Simulation summary

amorphous InGaZnO4 with a low mass density of 5.24 g cm⁻³, Zn atom (bonded to 4 O at 1.90 to 2.10 Å), defect-free, quenched sample 6 by LAK on r²SCAN geometries (remark: such values missed their lab check; a learned potential made the glass) → ⁶⁷Zn NQCC (C_Q) 23.5 MHz